Calculated properties

Task: estimate the DFT-HSE06 result for Bi on Y's site in cubic Y2O3 (Ia-3) (charge -1, spin 1/2, on the Y site with 6 O at a mean 2.28 Å, about C3 symmetry, nucleus: Y with 6 O at 2.19 to 2.38 Å, 3.56 Å from the atom with the most spin, mean of 3 alike) (remark: this charge is never the stable one; the isotropic part lacks core polarization).
Answer: isotropic hyperfine constant a of yttrium-89 0.45 MHz and Y-89 axial HFCC b (A∥ = a_iso + 2b) -0.33 MHz